Calculated properties

We ran transition-state theory on r²SCAN+rVV10 on the reaction C3H9Si* + H2O → C3H10OSi + H* at a full inhibitor layer of chlorotrimethylsilane (bound by SiMe3Cl → SiC3H9* + Cl*; 2.0 per nm²) on clean W(110) (1.48 nm² cell, gas at 10 Pa) (remark: this method missed its lab check on layers' densities and losses; a higher saddle may lie on the way; includes a rearrangement of the surface; with estimated vibrations) and found that its log10(net TOF / s⁻¹) at 150 °C, without competing reactions is -8.0, its log10(net TOF / s⁻¹) at 250 °C, without competing reactions is -3.9, its log10(net TOF / s⁻¹) at 350 °C, without competing reactions is -1.1 and its log10(net TOF / s⁻¹) at 450 °C, without competing reactions is 0.8.
When an unsupported (110) film with a thickness of 0.85 nm, made of IrAl in Pm$\bar{3}$m (4 atomic layers, 300 K, current along [001]) is calculated with PBEsol + non-self-consistent spin-orbit coupling on rescaled r²SCAN geometries (remark: not checked against measurements), the ballistic conductance per unit width for a Fermi level shift of -0.2 eV is 10.3 G₀/nm, the ballistic conductance per unit width for a Fermi level shift of -0.1 eV is 9.57 G₀/nm, the ballistic conductance per unit width for a Fermi level shift of +0.1 eV is 8.53 G₀/nm and the ballistic conductance per unit width for a Fermi level shift of +0.2 eV is 8.09 G₀/nm.
When gaseous ZnEt2 (name: diethylzinc (DEZ)) is calculated with r²SCAN-D4//ωB97X-D3(BJ) (remark: not checked against measurements), the AIE is 7.81 eV.
When an O vacancy near the interface of amorphous HfO$_2$ on single-layer WS$_2$ (3.2 Å into the amorphous HfO2 from interface 1, at a site bonded to 3 Hf) is calculated with HSE06+D3(BJ) (remark: one site in one model; this method missed its lab check), the Fermi contact coupling of 177Hf at the atom carrying the most spin, charge state +1 is 266.1 MHz.
When an O atom (in C7H12HfNO2; bonded to H, O and Hf; donating an H bond to O) of the adsorbed product of the step O-Hf(C5H5)(NMe2)2* + H2O2 → O-Hf(C5H5)(NMe2)(OOH)* + HNMe2 (earlier: HfCp(NMe2)3 binds at O-H and loses NMe2 as HNMe2) on (101) surface of α-cristobalite SiO$_2$ with a single-silanol density of 4.9 nm⁻² (coverage 0.61 per nm²) is calculated with HSE06 ΔSCF on r²SCAN+rVV10 geometries (remark: its lab check passed, but had no case like this; the product may have lower forms; less sure, as electrons probably drifted into a level that the hole pulls down), the O 1s BE (vs. E$_{vac}$ of the adsorbate-free surface, one-point calibration to experiment) is 538.96 eV and the O 1s binding energy shift relative to the substrate peak is 1.01 eV.
We ran PBE0-D3(BJ)//ωB97X-D3(BJ) on the gas-phase ion-pair formation e⁻ + Hacac → acac⁺ (rearranged) + H⁻ + e⁻ (parent molecule: acetylacetone (enol), acac: the neutral radical of the acetylacetonato ligand) (remark: not checked against measurements) and found that its 0 K thermochemical threshold energy is 11.78 eV.
When C$_4$H$_{13}$N$_3$ (solvent: water) (singlet; ligand, in any protonation state: diethylenetriamine) is calculated with B3LYP-D4/C-PCM with no outer waters, the N–H bond length for the most positively charged H is 1.021 angstrom and the vibrational ZPE is 483.0 kJ/mol.
We ran ωB97M-V//ωB97X-D3(BJ) on C$_2$H$_3$⁺ → H⁺ + C$_2$H$_2$ in the gas phase (parent molecule: vinyl radical) (remark: not checked against measurements) and found that its D(0 K) is 6.53 eV.